First-principles data

## CB4Cl6O in R3m
r²SCAN+D3(BJ) results
lowest zone-center optical phonon frequency (negative if imaginary): 34.10 cm-1

## Li2GaScO4 in I-4
HSEsol results
theoretical band gap E_g: 5.95 eV

## Ge5SnS5Te in P3m1
rVV10 results
remark: doubtful
length of lattice vector a: 3.842 angstrom

## AlBP2 in R3m, under 6 GPa
PET-OMat-S+D3(BJ) (machine-learned potential) results
lowest zone-center optical phonon frequency (negative if imaginary): 144.6 cm-1

## V3ZrS5Te3 in P3m1
DFT-LDA results
magnetic moment per atom: 0.25 Bohr magnetons per atom

## SrCuGe2 in R-3m
DFT (PBEsol) results
direction-averaged resistivity scaling figure of merit (ρ_0λ): 17.22 10⁻¹⁶ Ω m²
in-plane ρ_0 × λ (⊥ c): 15.72 10⁻¹⁶ Ω m²
ρλ product along [001]: 21.29 10⁻¹⁶ Ω m²
ν (Hill average): 0.310
v_L (polycrystal): 4.073 km/s
v_t (polycrystal): 2.138 km/s

## K3InBr4 in I4/mmm
DFT (PBEsol) results
remark: without LO-TO splitting
highest optical phonon frequency at Γ: 122 cm-1

## HfTi3P2 in I4mm
DFT (PBEsol) results
lowest zone-center optical phonon frequency (negative if imaginary): 135.0 cm-1